{"compound": "CH4 adsorbed on the Mo(111) surface", "method": "rev-vdW-DF2", "d_max(C-H) within the adsorbate [Å]": 1.11}